Crystal, Symmetry, Theory, Result
Cs2Au5In8, #164, DFT (r2SCAN), density 8.18 g/cm³; energy above competing phases 34 meV/atom; cohesive energy 2.81 eV/atom; states at Fermi level 0.34 per eV per atom
K2Hf3O6(O2), #11, "r²SCAN0, of the electrons alone, at long wavelengths", birefringence 0.104; refractive index 1.751
ScHf3N4, Pm-3m, isotropic Eliashberg theory in r²SCAN, superconducting temperature by isotropic Eliashberg theory 5.0 K
V2W2O11, #2, "r²SCAN+U, harmonic", "lowest optical phonon at Γ (negative if imaginary) by r2SCAN+U 25 cm⁻¹; highest phonon at Γ without the LO shift by r2SCAN+U 1077 cm⁻¹; lowest phonon among the waves that double the cell (negative if imaginary) by r2SCAN+U 22 cm⁻¹; most imaginary phonon (negative, or 0 if there is none) by r2SCAN+U 0 cm⁻¹; top of the phonon spectrum by r2SCAN+U 1092 cm⁻¹; mean phonon frequency by r2SCAN+U 406 cm⁻¹"